[r²SCAN] diffusion of Mg along the coincidence interface between Cu(111) and N-terminated TiN(111), matched at 4:3 surface cells, rotated by 30°, TiN strained by -2.4% and -2.4% (remark: this method missed its lab check; an idealized interface): ΔE_sub of Mg relative to the most stable Mg state there = 0.00 eV, energy of the Mg–vacancy complex on Cu sites above the most stable Mg configuration there = 0.04 eV
[r²SCAN] diffusion of magnesium in bulk rhodium (remark: this method missed its lab check): ΔE_sub of Mg relative to the most stable Mg state there = 0.00 eV, energy of the Mg–vacancy complex on Rh sites above the most stable Mg configuration there = 1.74 eV